Simulation summary

Within r²SCAN+rVV10, zeta-Fe2N-type CV$_2$ (at 10 GPa) is found to have a reflectance at 589 nm of 57.02 %, a refractive index at 589 nm of 3.833, an extinction coefficient at 589 nm of 3.509, a refractive index at 193 nm of 2.105 and an extinction coefficient at 193 nm of 2.644.